Computed values

LDA gives the tetragonal P42/nmc phase of Hf0.5Zr0.5O2 with Sn on 6.25% of the cation sublattice and charge-uncompensated vacancies on 1.56% of the O sublattice (stress-free, one quasi-random Hf15Zr15Sn2O63 cell) (remark: not checked against measurements) a calculated bandgap energy (counting any defect levels) of 2.63 eV.
LC-ωPBE-D3(BJ)/SMD//B3LYP-D4 gives the rupture of the silicon-silicon bond in SiH(OSiH3)(SiH3)-SiH3 (a molecular model of native oxide on Si) on attack by the HF2⁻ ion in water (3 further explicit waters, etchant at 1 mol/L, associative path) (remark: this method missed its lab check) a G(reactant complex) − G(separated reactants) at 25 °C of 36.0 kJ/mol, a ΔG for forming the first intermediate, an adduct, from the separate reactants at 25 °C of 39.5 kJ/mol, a Gibbs energy change from the separated reactants to transition state 2 (Si–Si bond scission) at 25 °C of 88.6 kJ/mol, a free energy of intermediate 2, with the bond cleaved and a new group on the centre, relative to the isolated reactants at 25 °C of 86.2 kJ/mol, a G(TS3, 2 H transfers) − ΣG(isolated reactants) at 25 °C of 88.8 kJ/mol and a relative free energy of the product complex (PC) at 25 °C, with the sum of the isolated reactants set to zero of -80.5 kJ/mol.
LAK on r2SCAN geometries gives an O vacancy holding two H (charge +1; as H2; the missing O was bonded to 2 In, 1 Ga and 1 Zn; nearest metals Zn at 2.2 Å, Ga at 2.3 Å, In at 2.6 Å, In at 2.6 Å and Ga at 3.2 Å) in low-density amorphous InGaZnO4 (4.75 g/cm³) (remark: not checked against measurements; a learned potential made the glass; this form is never the stable one in HSE06) an RMS field spread σ_B of the whole In, Ga and H EPR hyperfine pattern about its center of gravity of 72.6 mT, a root-mean-square width of the entire electron spin resonance spectrum arising from indium, gallium and hydrogen hyperfine interactions (neglecting the nucleus that broadens it most) of 40.4 mT and a participation ratio P of the spin distribution (~170-atom cell, whole cell = 1) of 0.044.
LC-ωPBE-D3(BJ)/SMD//B3LYP-D4 predicts that the aqueous cleavage of the Si-H bond of SiH(SiH3)2-H (a cluster model of silicon) by water (4 further explicit waters, in pure water, associative path) (remark: this method missed its lab check; in ωB97M-V/SMD it lies below a neighboring minimum, so is no barrier from that side) has a Gibbs activation energy ΔG‡ of TS1 measured from the separate reactants (2 H transfers with formation of the Si-O bond, 25 °C) of 115.8 kJ/mol.
HSE gives O vacancy with added Se near the amorphous SiO2/amorphous InGaZnO4 interface (model 2) (1.2 Å into the amorphous InGaZnO4 from interface 1) (remark: one site in one model; includes a wider rearrangement of the stack; not checked against measurements) a detachment energy of selenium as a free atom, with the charge state staying at +1 of 2.83 eV.
GGA-PBEsol predicts that polar orthorhombic (Pca21) ZrO2 with Gd on 6.25% of the cation sites and compensating vacancies on 1.56% of the O sites ((001) film at -1% biaxial strain, one quasi-random Zr30Gd2O63 cell, uniform polarization reversal with the polar and spacer layers swapping roles) (remark: the same calculation in r2SCAN+rVV10 missed its lab check; real films switch at far lower fields) has an ideal coercive field from the steepest point of the switching energy profile, forward of 5.3 MV/cm and a backward intrinsic coercive field (maximum-slope estimate from the switching path) of 4.7 MV/cm.
HISS predicts that near-interface V_O, monoclinic HfO2(001) on amorphous SiO2 (2.2 Å into the amorphous SiO2 from interface 1, total charge 0, reaction: Si-Si + H2 → Si-H + H-Si) (remark: one path at one site in one model; an end point may not be fully relaxed; may include a change elsewhere in the stack; not checked against measurements) has an energy of the initial state with respect to the neutral site plus free H2 of 0.02 eV.
r2SCAN+rVV10//rev-vdW-DF2 gives the reaction Ru(EtCp)* → Ru(cyclo[C(CHCH3)CHCHCHCH])* + H* on Ru/Si-terminated CsCl-type RuSi(110) (remark: the same calculation in rev-vdW-DF2 missed its lab check) an activation energy (E_a) relative to the adsorbed reactant state of 1.19 eV.
rev-vdW-DF2 predicts that an adlayer of NO on Si-terminated ZrSi2(021) (axes c < a < b) (0.92 nm² cell) (remark: not checked against measurements; lies above a mixture of thinner and denser layers in rev-vdW-DF2) has an adsorption energy per adsorbate averaged over the adlayer, 3.3 per square nanometre, negative if bound of -2.61 eV.
r2SCAN+rVV10 gives monoclinic Hf0.5Zr0.5O2, space group P21/c, doped with calcium (6.25% of cation sites) and containing 3.12% compensating oxygen vacancies (clamped to the polar phase's (001) plane at +2% biaxial strain, in its own lowest orientation, one quasi-random Hf15Zr15Ca2O62 cell) an effective coordination number of Ca of 5.8, an average bond length of Ca of 2.272 angstrom, an effective coordination number of Hf of 6.5, an average bond length of Hf of 2.120 angstrom, an effective coordination number of Zr of 6.5 and an average bond length of Zr of 2.132 angstrom.
r2SCAN+rVV10 predicts that polar orthorhombic (Pca21) ZrO2 with Lu on 6.25% of the cation sites and compensating vacancies on 1.56% of the O sites ((111) film at 0% biaxial strain, one quasi-random Zr30Lu2O63 cell, single domain, axis 1 the long one and 3 along the polarization as counted from fluorite) (remark: not checked against measurements) has a piezoelectric stress constant e33 of -1.36 C/m², a piezoelectric stress constant e31 of -1.23 C/m², a piezoelectric stress constant e32 of -1.70 C/m², a piezoelectric stress constant e15 of -0.17 C/m² and a piezoelectric stress constant e24 of 0.72 C/m².
LDA gives Ce-doped antipolar orthorhombic Pbca ZrO2 with 6.25% of the cation sites occupied by Ce (clamped to the polar phase's (111) plane at -2% biaxial strain, in its own lowest orientation, one quasi-random Zr30Ce2O64 cell) (remark: not checked against measurements) a shortest lattice parameter of the pseudocubic cell of 4.991 angstrom, an intermediate pseudocubic lattice parameter of 5.020 angstrom and a longest pseudocubic lattice constant of 5.184 angstrom.
RPBE predicts that the coincidence interface of Ir(111) with TiN(001) (matched at 16:11 surface cells, rotated by 4.3°, TiN strained by 3.6% and 0.3%) (remark: not checked against measurements; an idealized interface; the partner is strained, as a thick film wouldn't be; a lower structure may exist) has a W_sep, cleavage plane in Ir behind its interfacial layer of 3.29 J m⁻².
PBE0-D3(BJ)//ωB97X-D3(BJ) gives the gas-phase dissociation TiCl2Br2 → TiCl2Br + Br (remark: not checked against measurements) a D_0 of 3.15 eV.
rev-vdW-DF2 gives the elementary step CHNH2* → CHNH* + H* on the N-terminated (10-11) surface of ε-phase TaN a d_TS(N-H), breaking bond of 1.31 angstrom, a ν_imag of the transition state (magnitude, slab frozen) of 1360 cm^-1, a net Bader charge of the adsorbate at the transition state of -0.80 e and a zero-point energy correction to the forward activation energy of -0.15 eV.
PBEsol ΔSCF on r2SCAN+rVV10 geometries gives a surface Hf atom (bonded to 6 O; 1.3 Å below the surface's top heavy atom; one of 2 alike) of bare amorphous HfO2 (remark: its lab check passed, but had no case like this; one small patch, and a learned potential made the glass; less sure for a transition metal in a compound) an E_B(Hf 4f7/2) − E_B(substrate Hf 4f7/2) of -0.39 eV.
optB88-vdW//rev-vdW-DF2 gives CH3C(C)C(CC)CHCHCC* → CCCHCHCCC* + CH3CC* on Ru(0001) (remark: not checked against measurements) a reaction energy at infinite separation of the adsorbed species of 0.04 eV.
r²SCAN predicts that cobalt in an interstitial position in trigonal divanadium nitride (P-31m, #162) has a Bader charge on Co of -1.29 e, a Co magnetic moment of 0.0 μ_B, a defect relaxation volume of 13.0 Å³ and a closest Co-V contact of 2.04 angstrom.
PBE0-D3(BJ)/SMD//B3LYP-D4 predicts that the aqueous reaction H2O + Si(OH)3(OSi(OH)(OSi(OH)3)2) → Si(OH)4 + Si(OH)3(OSi(OH)2(OSi(OH)3)) (undissociated molecules at 1 mol/L in pure water, no explicit solvent) (remark: checked against only a few measurements) has a Gibbs free energy of reaction at 25 °C of 20.3 kJ/mol.
scalar-relativistic r2SCAN predicts that a two-atom system of uncharged Na and V in free space (lowest electronic state found, spin-unrestricted) has a S² expectation value at an internuclear distance of 0.15 Å of 6.00, a S² expectation value at an internuclear distance of 0.2 Å of 2.00, a S² expectation value at an internuclear distance of 0.25 Å of 2.00, a S² expectation value at an internuclear distance of 0.3 Å of 2.00, a S² expectation value at an internuclear distance of 0.35 Å of 2.02 and a S² expectation value at an internuclear distance of 0.4 Å of 0.00.
LDA predicts that layered hexagonal (held flat) GaN with Zn on 25% of the cation sites and Hf on 25% of the cation sites (stress-free, one quasi-random Ga24Zn12Hf12N48 cell) (remark: not checked against measurements) has a cell parameter a of 3.414 angstrom and a unit-cell dimension along the c axis of 4.600 angstrom.
PBEsol on rescaled r2SCAN geometries gives a free-standing 1.35 nm diameter [110] nanowire of tetragonal copper dialuminide (I4/mcm, #140) (84 atoms per repeat, as Al56Cu28) (remark: this method missed its lab check on elements' work functions) a workfunction ϕ of 4.27 eV.
PBEsol ΔSCF on r2SCAN+rVV10 geometries predicts that a Cl atom (in Cl3HMoO; bonded to Mo; one of 3 alike) of the adsorbed product of the step O-MoCl4* + H2O → O-MoCl3(OH)* + HCl (earlier: MoCl5 binds at O-H and loses Cl as HCl) on hydroxyl-covered (0001) face of alpha-Al2O3 bearing 15.3 bridged OH groups per square nanometre (coverage 0.73 per nm²) (remark: not checked against measurements; the product may have lower forms) has a Cl 2p3/2 XPS chemical shift referenced to the Cl atom bonded to H in the free HCl molecule of -4.58 eV.
HSE06 on r2SCAN geometries predicts that an O atom (bonded to 1 In and 2 Ga; 2.62 Å from the defect) at interstitial H (charge +1; as a hydroxyl; nearest metals Ga at 2.3 Å, Ga at 2.5 Å, Ga at 2.5 Å, In at 2.6 Å and Zn at 3.0 Å) in amorphous InGaZnO_x (In/Ga/Zn molar ratio 2/2/1) (remark: such values missed their lab check; a learned potential made the glass; the sign means little, as η is near 1) has a ¹⁷O quadrupolar coupling constant C_Q of -4.79 MHz.
HSE06-D3(BJ)//r2SCAN+rVV10 predicts that the reaction Ni* + Cl* + NH3(g) → Ni(NH2)* + HCl(g) at a top Ni atom (originally bonded to 5 Cl) on (10-14) surface of NiCl2 (1.44 nm² cell) (remark: not checked against measurements) has a ΔE_rxn for the ligand-uptake step of 0.73 eV.
DD-RSH-CAM gives hydrogen in an interstitial position in diamond cubic elemental silicon (Fd-3m, #227) a H–Si nearest-neighbour bond length for charge +1 of 1.57 angstrom.
HSE gives the H interstitial at the SiO2/Si0.75Ge0.25(001) interface (Si0.75Ge0.25 strained to Si) (3.9 Å into the Si0.75Ge0.25 from interface 2, bonded to 2 Si at charge +1, bonded to 1 Si at charge -1) (remark: one site in one model; a metastable level; this method missed its lab check; includes rebonding) an ε_vert(-1→0) − E_VBM(Si0.75Ge0.25) of -0.02 eV, an E_rel (q: -1 → 0, after the vertical transition) of 0.39 eV and a configuration-coordinate difference ΔQ between the 0 and -1 charge states of 6.1 amu^½ Å.
HSE06+rVV10 on r2SCAN+rVV10 geometries predicts that free-standing monolayer GaSe with one Se vacancy in the upper face (in a periodic sheet of 63 atoms) has a highest filled level relative to the vacuum (upper face) of -6.02 eV and a lowest empty level relative to the vacuum (upper face) of -3.80 eV.
a mean-field microkinetic model on optB88-vdW//rev-vdW-DF2 (worse than guessing on published processes) gives thermal ALD of NiSi on Ni/Si-terminated NiSi(111) from Ni(iPr-amd)2, then SiH3Cl (doses: 10 Pa for 2 s then 100 Pa for 10 s, with 5 s purges, iPr-amd: N,N'-diisopropylacetamidinate) (remark: this model missed its lab check; growth from the precursor alone may be false; the precursor already loosens a ligand as it lands; the model has no sink for the precursor's carbon, so any that stays limits growth; some by-products' volatility is assumed; no growth of NiSi, with solid SiC favoured; that may be false, as this functional puts deposition too far uphill) a net Ni deposition per ALD cycle at 300 °C of 0.00 atoms/nm² and a net Si deposition per ALD cycle at 300 °C of 0.00 atoms/nm².
HSE predicts that near-interface N vacancy in Si3N4/Si(001) (3.3 Å into the amorphous Si3N4 from interface 2, at a site bonded to 3 Si) (remark: one site in one model) has a total spin magnetisation in charge state -1 of 0.00 μ_B and a shortest Si-Si distance across the vacancy in charge state -1 of 2.41 angstrom.
HSE06-D3(BJ)//r2SCAN+rVV10 gives the etch step (*O)3SnF + HF(g) + H2O(g) → (*O)2SnF2···*OH + H2O(g) (HF adding across the Sn-O back bond, with H2O as the proton's relay; Sn in place of the reacting Si atom) on (101) surface of α-cristobalite SiO2 with a single-silanol density of 4.9 nm⁻² (1.63 nm² cell) (remark: not checked against measurements) an E_coads (both molecules before reaction, negative when bound) of -1.49 eV, a reaction energy from separated reactants to separated products of -0.71 eV, a rxn energy (sep. reactants → sep. products, best site found) of -0.80 eV, an energy of reaction from infinitely separated reactants to surface-bound products prior to desorption of -1.49 eV and a desorption energy E_des of the volatile product of 0.78 eV.
ωB97X-D3(BJ) gives gaseous SbMe3⁺ (doublet, cation of: trimethylantimony) a charge on the Sb atom from Hirshfeld population analysis (HPA) of 0.68 e, a Hirshfeld charge per methyl ligand of 0.11 e, a Hirshfeld N_α − N_β for the Sb atom of 0.71 and a Hirshfeld spin population per CH3 ligand of 0.1.